Computed values

* Hg$_3$BeTe$_4$(110) surface (space group P-43m, #215), against: water: r2SCAN+rVV10 ionization potential (semilocal DFT) 5.15 eV, EA (semi-local DFT) 4.48 eV